crystal & space group & functional & remark & formation energy [eV per atom] \\
\hline
hexagonal Br1 N1 Re1 & P-6m2 & r2SCAN meta-GGA & doubtful: it includes the strain energy of another functional's geometry & 0.60 \\
monoclinic Ir2 Ni1 Pt1 Si4 & Pm & GGA-PBEsol & - & -0.74 \\